[r²SCAN+rVV10] a single Re adatom on W(211) (remark: this method missed its lab check on metal adatoms; the program warned about an electronic state; the slab's magnetism may be an artefact): ΔE_ads from the free atom (negative = exothermic) = -7.142 eV